First-principles data

Q: What does HISS give for Cd2OS (010) (#8) (5.8 Å slab)?
A: The ionization potential is 6.72 eV.

Task: estimate the PBEsol result for CdHg2SeTe2 (010) (#36) (3.9 Å slab).
Answer: ionization potential 5.19 eV

Q: What does LDA give for a neutral Cu-on-Ni antisite (next to 3 Al, 3 Cu and 6 Ni) in Ni2CuAl4 (R3m) (28-atom cell, from the pure elements) (remark: doubtful: it includes the strain energy of another functional's geometry)?
A: The formation energy E_f is 0.15 eV.

Task: estimate the rev-vdW-DF2 result for an isolated sheet of Ni2BiS (#51) (number of layers: 1).
Answer: ΔH_f -0.22 eV atom⁻¹